Computed values

V_O defect in the interface region of a-ZrO2 on a-Al2O3, 0.1 Å into the a-Al2O3 from interface 1 by HISS (remark: one site in one model; one charge is only metastable; the glass itself may hold the carrier; the defect moves or rebonds away from this site; a nearby site is lower; a lower state of another sort isn't counted; the same calculation in HSE06 missed its lab check) => trap energy ET − EV for the +1/0 transition, with respect to the a-ZrO2 valence band 6.20 eV